First-principles data

compound; method; work of separation [J/m²]; shortest distance across [Å]; interface dipole [eV]
P63mc BeO(11-20) on F-43m GaN(110); r²SCAN+rVV10; 0.694; 1.64; 0.302